| formula | symmetry | system | method | remark | result |
|---|---|---|---|---|---|
| PtAuAg2 | Pmm2, No. 25 | neutral silver vacancy (V_Ag) (next to 6 Ag, 4 Au and 2 Pt), 32-atom supercell | HSEsol | - | mean density of states in a window of roughly ±0.4 eV centred on EF 0.274 states/eV per atom |
| VMo6(0001) surface | R-3m, No. 166 | film thickness 6.3 Å | r²SCAN | - | calculated electronic band gap 0.00 eV |
| RhAuIn4(101) surface | P4/mmm, No. 123 | film thickness 3.7 Å | HSEsol | - | calculated electronic band gap 0.00 eV |
| La3Zn2 | I4/mmm | (101) surface, 7.3 Å film | r²SCAN | - | mean density of states in a window of roughly ±0.2 eV centred on EF 0.942 states/eV per atom |
| MgCu2SiSe3Te | Cm, No. 8 | gallium incorporated on the silicon sublattice (Ga_Si), substituted fraction x = 1/4 | r²SCAN | - | a 8.235 angstrom; b-axis lattice constant 8.150 angstrom; lattice constant c 6.899 angstrom; average bond length at the dopant site (4 nearest neighbors) 2.461 angstrom; relative change in volume per atom 0.707 % |
| MgLa2(001) surface | Cmcm, No. 63 | film thickness 11.4 Å | HSE12s | doubtful: it includes the strain energy of another functional's geometry | E_surf 0.77 J m-2 |
| LiTl2FeF6 | Fm-3m, No. 225 | - | r²SCAN+rVV10 | - | maximum local spin moment 4.161 μ_B |
| Mg7Sn | I4/mmm, No. 139 | aluminum incorporated on the tin sublattice (Al_Sn), substituted fraction x = 1/9 | LDA | doubtful: it includes the strain energy of another functional's geometry | substitutional energy 0.64 eV |
| Zr4TiZn | Cmmm | neutral Ti-on-Zn antisite, 36-atom cell, from the pure elements | r²SCAN | - | ΔEf 0.60 eV |
| BrCl | Cmcm, No. 63 | neutral chlorine-on-bromine antisite defect (Cl_Br), 32-atom supercell | HSE06+D3(BJ) | - | calculated width of the largest electronic gap close to EF 2.993 eV; calculated gap between the highest occupied and lowest unoccupied levels 2.993 eV |
| low-pressure Mg3BN3 | - | titanium incorporated on the magnesium sublattice (Ti_Mg) (3-fold site), substituted fraction x = 1/24 | PBEsol | doubtful: the moment doesn't fit the electron count, so bands are partly filled on this k-mesh | cell spin magnetic moment 0.872 μ_B; maximum local spin moment 0.366 μ_B |
| LaCrF6 | Fm-3m, No. 225 | chlorine incorporated on the fluorine sublattice (Cl_F), substituted fraction x = 1/24 | HSE06 | - | calculated width of the largest electronic gap close to EF 5.338 eV; calculated gap between the highest occupied and lowest unoccupied levels 5.338 eV; cell spin magnetic moment 12 μ_B; maximum local spin moment 2.572 μ_B |
| Rh3Sn4 | - | (100) thin film, ca. 12 Å thick, outermost rhodium exchanged for cobalt | HISS | - | net magnetic moment μ 0.34 μ_B/atom |
| Hf2ZrNi4Si4 | Immm, No. 71 | - | PBEsol | - | mean density of states in a window of roughly ±0.4 eV centred on EF 0.376 states/eV per atom; GH 120.2 GPa; Hill-averaged Young's modulus 297.4 GPa; Poisson's ratio (Voigt–Reuss–Hill average) 0.237; polycrystalline P-wave velocity 6.325 km s⁻¹; shear sound speed (polycrystalline) 3.713 km s⁻¹ |
| LaAuAs(11-20) surface | P6_3/mmc, No. 194 | film thickness 6.6 Å | SevenNet-l3i5 (machine-learned potential) | - | E_surf 0.69 J m-2 |
| LiBrF4 | I-4, No. 82 | - | SevenNet-l3i5 (machine-learned potential) | - | B0 5 GPa |